## GaAl4Sb5 in Cm
DFT-r2SCAN results
hole eff. mass (directional harmonic avg.): 0.177 mₑ

## calcite (CaCO3)
DFT-PBE results
hole eff. mass (directional harmonic avg.): 2.485 mₑ

## Li3NO4 in Pnma
PBE+D3(BJ) results
remark: doubtful
hole eff. mass (directional harmonic avg.): 4.264 mₑ

## Ta3LaO9 in C2/m, +1% uniaxial deformation along [010]
DFT-r2SCAN results
remark: doubtful
hole eff. mass (directional harmonic avg.): 1.640 mₑ

## K3TaSb2O9 in P-3m1
DFT-PBE results
remark: doubtful: the gap is so narrow that the bands may be inverted
hole eff. mass (directional harmonic avg.): 1.276 mₑ

## α-Si3N4, biaxially strained by +2.4% in the (0001) plane
vdW-DF-cx results
hole eff. mass (directional harmonic avg.): 1.264 mₑ

## MgPbSSe in P3m1
GLLB-SC results
hole eff. mass (directional harmonic avg.): 0.470 mₑ

## Al2GaP3 in Cc, (010) biaxial strain, ε_∥ = +3.6%, ε_⊥ = 0
DFT-PBE results
hole eff. mass (directional harmonic avg.): 0.278 mₑ
energy difference ΔE with respect to the unstrained lattice: 30.52 meV/atom
direction-averaged in-plane stress σ_ip (positive for tension): 6.108 GPa

## Zn3MgO4 in P3m1, biaxially strained by -3.6% in the (0001) plane
DFT-PBEsol results
hole eff. mass (directional harmonic avg.): 0.644 mₑ
energy difference ΔE with respect to the unstrained lattice: 21.89 meV/atom
direction-averaged in-plane stress σ_ip (positive for tension): -8.254 GPa

## Li2ZrTeO6 in R3, +1.6% biaxial strain in the (0001) plane
DFT-PBE results
remark: doubtful
hole eff. mass (directional harmonic avg.): 2.249 mₑ

## GaInSc2Se6 in R3
MS2 results
hole eff. mass (directional harmonic avg.): 1.354 mₑ

## Ga4In4SSe7 in P3m1, biaxially strained by +0.75% in the (0001) plane
r²SCAN+D3(BJ) results
hole eff. mass (directional harmonic avg.): 0.391 mₑ
energy difference ΔE with respect to the unstrained lattice: 0.879 meV/atom
direction-averaged in-plane stress σ_ip (positive for tension): 0.753 GPa